crystal & space group & functional & result \\
\hline
BaPd₅Sn₃(010) & Cmcm & DFT (r2SCAN) & adsorption energy of H by r2SCAN 0.08 eV \\
Cd3ZnS4 & P-43m & DD-RSH-CAM with spin-orbit coupling & theoretical excess of the least direct gap over the band gap by DD-RSH-CAM 0.00 eV \\
MgHf3N4 & C2/m & DFT (r2SCAN) & shear modulus 178 GPa; Young's modulus 430 GPa \\
Bi3GaS6 & Cmc21 & DFT (r2SCAN) & density 5.94 g/cm³; energy above competing phases 33 meV/atom; cohesive energy 3.23 eV/atom \\